Simulation summary

* Be2C [Fm-3m]: PBEsol direction-averaged CLTE (PBEsol, full QHA, T = 300 K) 7.2 ×10⁻⁶ K⁻¹, magnitude ratio of negative to positive mode contributions to the CTE at 300 K (PBEsol) 0.0 %; vs experimental value: linear thermal expansion coefficient 10.1 10⁻⁶/K (antifluorite, 298 to 773 K)
* AuPd<sub>2</sub>ZnO<sub>6</sub> [Cmmm, orthorhombic]: PBEsol, fully quasi-harmonic direction-averaged CLTE (PBEsol, full QHA, T = 300 K) 7.4 ×10⁻⁶ K⁻¹
* cubic BaSi<sub>2</sub>: PBEsol direction-averaged CLTE (PBEsol, full QHA, T = 300 K) 12.3 ×10⁻⁶ K⁻¹, magnitude ratio of negative to positive mode contributions to the CTE at 300 K (PBEsol) 0.0 %; vs experimental value: BaSi2 (Pnma): linear thermal expansion coefficient 8.2 10⁻⁶/K (293 to 923 K)
* Pb<sub>2</sub>CdTb<sub>2</sub>Li [P3m1, trigonal]: PBEsol direction-averaged CLTE (PBEsol, full QHA, T = 300 K) 17.3 ×10⁻⁶ K⁻¹, absolute ratio of negative- to positive-Grüneisen mode contributions to thermal expansion at 300 K (PBEsol) 0.0 %
* Yb2Ge [Fm-3m]: PBEsol direction-averaged CLTE (PBEsol, full QHA, T = 300 K) 13.5 ×10⁻⁶ K⁻¹, magnitude ratio of negative to positive mode contributions to the CTE at 300 K (PBEsol) 0.0 %, adiabatic temperature rise per unit pressure at 300 K (PBEsol) 7.5 K/GPa
* Ba2HgBi [Fm-3m]: PBEsol direction-averaged CLTE (PBEsol, full QHA, T = 300 K) 22.7 ×10⁻⁶ K⁻¹, magnitude ratio of negative to positive mode contributions to the CTE at 300 K (PBEsol) 5 %, adiabatic temperature rise per unit pressure at 300 K (PBEsol) 15.3 K/GPa
* Pb<sub>2</sub>CdPd<sub>5</sub>Mg<sub>2</sub> [I4/m, tetragonal]: PBEsol direction-averaged CLTE (PBEsol, full QHA, T = 300 K) 21.8 ×10⁻⁶ K⁻¹, magnitude ratio of negative to positive mode contributions to the CTE at 300 K (PBEsol) 0.0 %
* Pd<sub>4</sub>LuCa<sub>3</sub> [Im-3m, cubic]: PBEsol direction-averaged CLTE (PBEsol, full QHA, T = 300 K) 19.6 ×10⁻⁶ K⁻¹, magnitude ratio of negative to positive mode contributions to the CTE at 300 K (PBEsol) 0.0 %
* Pt<sub>4</sub>YGe<sub>12</sub> [Im-3, cubic]: PBEsol direction-averaged CLTE (PBEsol, full QHA, T = 300 K) 15.4 ×10⁻⁶ K⁻¹, magnitude ratio of negative to positive mode contributions to the CTE at 300 K (PBEsol) 7 %
* HoZn3 [Pnma]: PBEsol direction-averaged CLTE (PBEsol, full QHA, T = 300 K) 17.3 ×10⁻⁶ K⁻¹, absolute ratio of negative- to positive-Grüneisen mode contributions to thermal expansion at 300 K (PBEsol) 0.0 %
* Y<sub>5</sub>S<sub>4</sub> [R-3m, rhombohedral]: PBEsol, fully quasi-harmonic direction-averaged CLTE (PBEsol, full QHA, T = 300 K) 12.1 ×10⁻⁶ K⁻¹
* Ni4H5 [R-3m]: PBEsol direction-averaged CLTE (PBEsol, full QHA, T = 300 K) 20.9 ×10⁻⁶ K⁻¹, magnitude ratio of negative to positive mode contributions to the CTE at 300 K (PBEsol) 0.0 %
* Cr<sub>2</sub>PuB<sub>6</sub> [Immm, orthorhombic]: PBEsol direction-averaged CLTE (PBEsol, full QHA, T = 300 K) 5.5 ×10⁻⁶ K⁻¹, absolute ratio of negative- to positive-Grüneisen mode contributions to thermal expansion at 300 K (PBEsol) 0.0 %
* SnNb<sub>4</sub>HfC<sub>4</sub> [R3m, rhombohedral]: PBEsol, fully quasi-harmonic direction-averaged CLTE (PBEsol, full QHA, T = 300 K) 6.0 ×10⁻⁶ K⁻¹
* B2 CdTm: PBEsol direction-averaged CLTE (PBEsol, full QHA, T = 300 K) 12.5 ×10⁻⁶ K⁻¹, magnitude ratio of negative to positive mode contributions to the CTE at 300 K (PBEsol) 1 %, magnitude of the PBEsol isochoric thermal pressure coefficient γ<sub>V</sub> at 300 K 2.38 MPa/K
* Au<sub>2</sub>BaSi<sub>2</sub> [I4/mmm, tetragonal]: PBEsol direction-averaged CLTE (PBEsol, full QHA, T = 300 K) 18.5 ×10⁻⁶ K⁻¹, magnitude ratio of negative to positive mode contributions to the CTE at 300 K (PBEsol) 0.0 %
* CaBa<sub>7</sub> [Im-3m, cubic]: PBEsol direction-averaged CLTE (PBEsol, full QHA, T = 300 K) 21.6 ×10⁻⁶ K⁻¹, magnitude ratio of negative to positive mode contributions to the CTE at 300 K (PBEsol) 0.0 %
* Tb2Pd2In [P4/mbm]: PBEsol direction-averaged CLTE (PBEsol, full QHA, T = 300 K) 14.0 ×10⁻⁶ K⁻¹, absolute ratio of negative- to positive-Grüneisen mode contributions to thermal expansion at 300 K (PBEsol) 0.0 %
* Pd2Ga3 [P-3m1]: PBEsol direction-averaged CLTE (PBEsol, full QHA, T = 300 K) 14.5 ×10⁻⁶ K⁻¹, magnitude ratio of negative to positive mode contributions to the CTE at 300 K (PBEsol) 1 %
* Zr5Ge3C [P63/mcm]: PBEsol direction-averaged CLTE (PBEsol, full QHA, T = 300 K) 7.9 ×10⁻⁶ K⁻¹, magnitude ratio of negative to positive mode contributions to the CTE at 300 K (PBEsol) 0.0 %
* GaNbScC [P-6m2, hexagonal]: PBEsol, fully quasi-harmonic direction-averaged CLTE (PBEsol, full QHA, T = 300 K) 7.3 ×10⁻⁶ K⁻¹
* TlTb [Pm-3m, cubic]: PBEsol direction-averaged CLTE (PBEsol, full QHA, T = 300 K) 17.7 ×10⁻⁶ K⁻¹, magnitude ratio of negative to positive mode contributions to the CTE at 300 K (PBEsol) 0.0 %, mismatch between the PBEsol mean linear thermal expansion coefficient at 300 K and 21 × 10⁻⁶ K⁻¹ 5.0 ×10⁻⁶ K⁻¹
* Cu<sub>3</sub>Si<sub>5</sub>P<sub>8</sub> [C2, monoclinic]: PBEsol direction-averaged CLTE (PBEsol, full QHA, T = 300 K) 4.6 ×10⁻⁶ K⁻¹, magnitude ratio of negative to positive mode contributions to the CTE at 300 K (PBEsol) 18 %
* TlPdYb [P-62m, hexagonal]: PBEsol, fully quasi-harmonic direction-averaged CLTE (PBEsol, full QHA, T = 300 K) 17.0 ×10⁻⁶ K⁻¹